First-principles data

tetragonal GeTeS in I-42d, #122 / r2SCAN+rVV10 / average volume per atom: 30.4 Å³/atom
monoclinic NbPTe3Se in C2/c, #15 / r2SCAN+rVV10 / average volume per atom: 26.1 Å³/atom
Ba3IrO6 in C2/m / r²SCAN / average volume per atom: 16.8 Å³/atom
KBaNb2O6 in Fm-3m / r²SCAN / average volume per atom: 13.3 Å³/atom
ScMgCF in P63mc / r²SCAN / average volume per atom: 13.7 Å³/atom
trigonal NiGe3 in P-3m1, #164 / r²SCAN / average volume per atom: 18.2 Å³/atom
Ga3VO6 in C2/c / r2SCAN+U / average volume per atom: 10.6 Å³/atom
orthorhombic TiPd3Si3 in Pnma, #62 / r²SCAN / average volume per atom: 15.0 Å³/atom
cubic K4Sr4PtTi3Ru4O24 in P-43m, #215 / r²SCAN / average volume per atom: 12.0 Å³/atom
triclinic GeBN2Cl in P1, #1 / r2SCAN+rVV10 / average volume per atom: 17.2 Å³/atom
monoclinic La2ScAlO6 in P21/c, #14 / r²SCAN / average volume per atom: 12.1 Å³/atom
rhombohedral MnAu2Sn3 in R3m, #160 / r²SCAN / average volume per atom: 23.4 Å³/atom
monoclinic Ba3B16O8 in C2, #5 / r²SCAN / average volume per atom: 10.1 Å³/atom
mu-W6Fe7 / r2SCAN+rVV10 / average volume per atom: 13.1 Å³/atom
VFe3Al4 in I4/mmm / r²SCAN / average volume per atom: 13.3 Å³/atom
monoclinic Ba5CuC2O2 in Pm, #6 / r²SCAN / average volume per atom: 28.8 Å³/atom